DFT results

Al(acac)(CH3)2* → Al(acac)(CH3)* + CH3* step on ruthenium (10-11), acac: acetylacetonate | harmonic transition-state theory on rev-vdW-DF2 (remark: this method missed its lab check on barriers) | log10 of the forward rate constant in s⁻¹ at 200 °C: 11.8 | log10 of the forward rate constant in s⁻¹ at 300 °C: 12.0 | log10 of the forward rate constant in s⁻¹ at 400 °C: 12.1 | log10 kb (s⁻¹ per site, unit coverages) at 300 °C: 6.0 | log10 of the reaction probability per gas-surface collision at 300 °C: 0.0
reaction cyclo[CCCHCHCH]* → CCHCHCHC* on Mo(110) precovered with 10.7 O per nm², surface cell area 1.12 nm² | harmonic transition-state theory on r2SCAN+rVV10//rev-vdW-DF2 (remark: the same calculation in rev-vdW-DF2 missed its lab check on clean surfaces' barriers; the layer has a lower arrangement that the search missed) | log10 of the forward rate constant in s⁻¹ at 200 °C: 5.3 | log10 of the forward rate constant in s⁻¹ at 300 °C: 6.7 | log10 of the forward rate constant in s⁻¹ at 400 °C: 7.7
elementary step HCOOH* → COOH* + H* on CH2CHCH2-covered Ir(111) with 2.9 preadsorbed CH2CHCH2 per nm², surface cell area 1.03 nm² | harmonic transition-state theory on r2SCAN+rVV10//rev-vdW-DF2 (remark: the same calculation in rev-vdW-DF2 missed its lab check on clean surfaces' barriers) | log10 of the forward rate constant in s⁻¹ at 200 °C: 4.7 | log10 of the forward rate constant in s⁻¹ at 300 °C: 5.9 | log10 of the forward rate constant in s⁻¹ at 400 °C: 6.8 | log10 kb (s⁻¹ per site, unit coverages) at 300 °C: -2.4
reaction Hf(cyclo[CCHCHCHCH])Cp(NH)Cl* → Hf(cyclo[CCHCHCHCH])Cp(NH)* + Cl* on Hf/N-terminated HfN(100) | harmonic transition-state theory on r2SCAN+rVV10//rev-vdW-DF2 (remark: the same calculation in rev-vdW-DF2 missed its lab check on barriers) | log10 of the forward rate constant in s⁻¹ at 200 °C: 1.7 | log10 of the forward rate constant in s⁻¹ at 300 °C: 3.5 | log10 of the forward rate constant in s⁻¹ at 400 °C: 4.7 | log10 kb (s⁻¹ per site, unit coverages) at 300 °C: -1.7